Computed values

| Compound | System | Functional | Remark | Desorption energy of the etch product [eV] |
|---|---|---|---|---|
| BaF₂(111) slab | reaction Ba(NH3)* + 2 F* → Ba vacancy + BaF2(NH3)(g) at a top Ba atom (originally bonded to 7 F), 1.48 nm² cell | rev-vdW-DF2//r2SCAN+rVV10 | not checked against measurements | 5.27 |
| rutile SnO₂(110) fluorinated to a coverage of 9.3 F atoms/nm² | reaction Sn(CF3COO)4* → Sn vacancy + Sn(CF3COO)4(g) at a top Sn atom (originally bonded to 5 O and 1 F), 1.29 nm² cell | RPBE//r2SCAN+rVV10 | not checked against measurements; a state may be metastable; sensitive to the slab's thickness | -0.28 |
| ZrF₄ (amorphous) | reaction Zr(C2H5)2* + 2 F* → Zr vacancy + ZrF2(C2H5)2(g) at a top Zr atom (originally bonded to 6 F), 1.39 nm² cell | ωB97M-V//r2SCAN+rVV10 | not checked against measurements; one site of one small amorphous model | 3.01 |
| LaF₃(0001) slab | reaction La(acnac)2* + F* → La vacancy + LaF(acnac)2(g) (acnac = 4-iminopent-2-en-2-olate) at a top La atom (originally bonded to 9 F), 1.33 nm² cell | RPBE//r2SCAN+rVV10 | not checked against measurements; a state may be metastable | 1.01 |
| clean NiO(100) | reaction NiCl2(CO)* + 2 H* (on O) → Ni vacancy holding 2 H + NiCl2(CO)(g) at a top Ni atom (originally bonded to 5 O), 1.38 nm² cell | rev-vdW-DF2//r2SCAN+rVV10 | not checked against measurements; a state may be metastable; another spin state is close in energy | 3.11 |
| bare MgO(100) | reaction Mg(OiPr)2* + 2 H* (on O) → Mg vacancy holding 2 H + Mg(OiPr)2(g) at a top Mg atom (originally bonded to 5 O), 1.41 nm² cell | r2SCAN+rVV10 | not checked against measurements; a state may be metastable | 4.22 |
| clean CoO(100) | reaction CoCl2(NH3)* + 2 H* (on O) → Co vacancy holding 2 H + CoCl2(NH3)(g) at a top Co atom (originally bonded to 5 O), 1.42 nm² cell | r2SCAN+rVV10 | not checked against measurements; a structure isn't fully relaxed | 2.96 |
| β-phase ZrF₄(100) | reaction Zr(acnac)3* + F* → Zr vacancy + ZrF(acnac)3(g) (acnac = 4-iminopent-2-en-2-olate) at a top Zr atom (originally bonded to 6 F), 1.54 nm² cell | HSE06-D3(BJ)//r2SCAN+rVV10 | not checked against measurements; a state may be metastable; crowded by its periodic images | 3.03 |
| six-coordinated surface site of ScF₃(100) | reaction Sc(HCOO)2* + F* → Sc vacancy + ScF(HCOO)2(g) at a top Sc atom (originally bonded to 6 F), 1.62 nm² cell | HSE06-D3(BJ)//r2SCAN+rVV10 | not checked against measurements; includes a rearrangement of the surface; the vacancy's form may be peculiar to r2SCAN+rVV10 | 5.41 |
| CuCl(110) | reaction Cu(hfac)* → Cu vacancy + Cu(hfac)(g) at a top Cu atom (originally bonded to 3 Cl), 1.60 nm² cell | r2SCAN+rVV10 | not checked against measurements; the whole slab distorted, so it may not be the real surface | 2.47 |
| fluorinated m-ZrO₂(1̄11) with 18.0 F/nm² | reaction ZrCl2* + 2 F* → Zr vacancy + ZrF2Cl2(g) at a top Zr atom (originally bonded to 6 F; already out on the surface, 6.4 Å from its lattice site), in a rebuilt form of the surface, 1.33 nm² cell | RPBE//r2SCAN+rVV10 | not checked against measurements; the surface has many rebuilt forms, and lower ones may exist; the surface is metastable, as it has a lower form | 0.72 |
| six-coordinated surface site of GaF₃(011̄2) | reaction Ga(TMEDA)* + 3 F* → Ga vacancy + GaF3(TMEDA)(g) (TMEDA = tetramethylethylenediamine) at a top Ga atom (originally bonded to 6 F), 2.01 nm² cell | rev-vdW-DF2//r2SCAN+rVV10 | not checked against measurements | 4.39 |
| HfF₄(1̄11) slab | reaction HfCl* + 3 F* → Hf vacancy + HfF3Cl(g) at a top Hf atom (originally bonded to 6 F), 1.78 nm² cell | ωB97M-V//r2SCAN+rVV10 | not checked against measurements | 2.92 |
| AlF₃/α-AlF₃(011̄2) with one AlF₃ unit added | reaction Al(acnac)* + 2 F* → AlF2(acnac)(g) (acnac = 4-iminopent-2-en-2-olate) at the added Al atom (originally bonded to 5 F), 1.92 nm² cell | ωB97M-V//r2SCAN+rVV10 | not checked against measurements; a state may be metastable | 2.88 |
| CoCl₂(101̄4) plus one CoCl₂ unit | reaction Co(CH3CN)2* + 2 Cl* → CoCl2(CH3CN)2(g) at the added Co atom (originally bonded to 4 Cl), 1.49 nm² cell | r2SCAN+rVV10 | not checked against measurements | 1.85 |
| chlorinated m-HfO₂(1̄11) with 9.2 Cl/nm² | reaction Hf(acnac)* + 3 Cl* → Hf vacancy + HfCl3(acnac)(g) (acnac = 4-iminopent-2-en-2-olate) at a top Hf atom (originally bonded to 4 O and 3 Cl), 1.31 nm² cell | HSE06-D3(BJ)//r2SCAN+rVV10 | not checked against measurements; includes the strain of a crowded layer; may include a rearrangement of the surface | 2.61 |
| AgCl(100) slab | reaction Ag(PMe3)* + Cl* → Ag vacancy + AgCl(PMe3)(g) at a top Ag atom (originally bonded to 4 Cl), 1.81 nm² cell | RPBE//r2SCAN+rVV10 | not checked against measurements; the whole slab distorted, so it may not be the real surface | -0.35 |
| clean anatase TiO₂ (101) slab | reaction Ti(CH3COO)4* + 4 H* (on O) → Ti vacancy holding 4 H + Ti(CH3COO)4(g) at a top Ti atom (originally bonded to 5 O), 1.55 nm² cell | rev-vdW-DF2//r2SCAN+rVV10 | not checked against measurements; a state may be metastable; the last uptake includes an O atom's return to its site | 3.06 |
| fluorinated α-phase Al₂O₃(0001) with 15.3 F per square nanometre | reaction Al(SCH3)3* → Al vacancy + Al(SCH3)3(g) at a top Al atom (originally bonded to 3 O and 3 F), 1.37 nm² cell | HSE06-D3(BJ)//r2SCAN+rVV10 | not checked against measurements | 1.66 |
| clean CuO(111) | reaction CuCl2(PMe3)* + 2 H* (on O) → Cu vacancy holding 2 H + CuCl2(PMe3)(g) at a top Cu atom (originally bonded to 3 O), 1.39 nm² cell | r2SCAN+rVV10 | not checked against measurements; a state may be metastable; another spin state is close in energy; r2SCAN+rVV10 distorts this crystal's cell | 2.79 |
| ZnF₂(101) slab | reaction Zn* + 2 F* → Zn vacancy + ZnF2(g) at a top Zn atom (originally bonded to 5 F), 1.32 nm² cell | ωB97M-V//r2SCAN+rVV10 | not checked against measurements | 3.61 |
| MgCl2(10-14) | reaction Mg(PF3)2* + 2 Cl* → Mg vacancy + MgCl2(PF3)2(g) at a top Mg atom (originally bonded to 5 Cl), 1.56 nm² cell | ωB97M-V//r2SCAN+rVV10 | not checked against measurements; a state may be metastable | 2.61 |
| adatom on Ni(111) | reaction Ni(HCOO)2* → Ni(HCOO)2(g) at the added Ni atom (originally bonded to 3 Ni), 1.30 nm² cell | r2SCAN+rVV10 | not checked against measurements; a state may be metastable; another spin state is close in energy | 3.19 |
| fluorinated beta-Ga₂O₃(010), 11.6 F/nm² | reaction Ga(CF3COO)2* + F* → Ga vacancy + GaF(CF3COO)2(g) at a top Ga atom (originally bonded to 3 F and 2 O), 1.37 nm² cell | RPBE//r2SCAN+rVV10 | not checked against measurements; the surface is metastable, as it has a lower form | 2.06 |
| α-PdCl2(110) | reaction PdBr* + Cl* → Pd vacancy + PdClBr(g) at a top Pd atom (originally bonded to 4 Cl), 1.55 nm² cell | r2SCAN+rVV10 | not checked against measurements; another spin state is close in energy | 5.24 |
| InF3(01-12) | reaction In(PEt3)2* + 3 F* → In vacancy + InF3(PEt3)2(g) at a top In atom (originally bonded to 6 F), 1.17 nm² cell | r2SCAN+rVV10 | not checked against measurements; a state may be metastable; crowded by its periodic images | 3.85 |
| SnF₄(001) slab | reaction Sn(SCH3)2* + 2 F* → Sn vacancy + SnF2(SCH3)2(g) at a top Sn atom (originally bonded to 6 F), 1.65 nm² cell | r2SCAN+rVV10 | not checked against measurements; a state may be metastable | 4.19 |
| β-phase PbF₂(111) | reaction Pb(Me2amd)2* → Pb vacancy + Pb(Me2amd)2(g) (Me2amd = N,N'-dimethylacetamidinate) at a top Pb atom (originally bonded to 7 F), 1.35 nm² cell | rev-vdW-DF2//r2SCAN+rVV10 | not checked against measurements; may include a rearrangement of the surface; the vacancy's form may be peculiar to r2SCAN+rVV10 | 1.90 |
| clean bixbyite Y₂O₃(111) | reaction YCl3(THF)* + 3 H* (on O) → Y vacancy holding 3 H + YCl3(THF)(g) at a top Y atom (originally bonded to 5 O), 1.94 nm² cell | RPBE//r2SCAN+rVV10 | not checked against measurements; a state may be metastable | 3.76 |
| HfOF₂ (amorphous) | reaction Hf(C2H5)4* → Hf vacancy + Hf(C2H5)4(g) at a top Hf atom (originally bonded to 6 F), 1.39 nm² cell | r2SCAN+rVV10 | not checked against measurements; one site of one small amorphous model | 2.52 |
| W(110) with an adatom | reaction W(CO)2* → W(CO)2(g) at the added W atom (originally bonded to 4 W), 1.77 nm² cell | RPBE//r2SCAN+rVV10 | not checked against measurements; a state may be metastable | 6.44 |
| CaF₂(111) slab | reaction CaBr2* → Ca vacancy + CaBr2(g) at a top Ca atom (originally bonded to 7 F), 1.52 nm² cell | r2SCAN+rVV10 | not checked against measurements; a state may be metastable | 6.28 |